MgCu2 in Fd-3m
functional: rVV10
DOS within ~0.2 eV of EF: 0.411 states/eV per atom

Y3Pd4 in #148, +4.5% uniaxial strain along [0001]
functional: GGA-PBEsol
DOS within ~0.4 eV of EF: 0.531 states/eV per atom
ΔE vs. the undeformed cell: 11.79 meV atom⁻¹
uniaxial stress (tension positive): 4.069 GPa

AuSbS2 in #99, +2.4% uniaxial strain along [110], other dimensions held
functional: DFT-LDA
theoretical band gap: 0.00 eV

La2MnVO6 in #14
functional: PBE+U
unit-cell edge length a: 5.612 angstrom
unit-cell parameter b: 5.720 angstrom
c-axis length: 9.799 angstrom
conventional unit cell angle β: 124.8 °

InGa2P3 in P3m1, -1.2% biaxial strain in the (11-20) plane
functional: GFN1-xTB (tight binding)
remark: without LO-TO splitting
highest-frequency Γ mode without LO–TO splitting: 368 cm^-1

ScBiFe2O6 in P4/mmm
functional: GGA-PBEsol
enthalpy of formation: -1.56 eV per atom

CaPbTi2O5S in #38, at 10 GPa
functional: PET-OMat-S (machine-learned potential)
average volume per atom: 13.7 Å3/atom

W3Mo5N8 in #25, Pmm2 order with 56% unlike pairs
functional: r2SCAN+SOC
theoretical band gap: 0.00 eV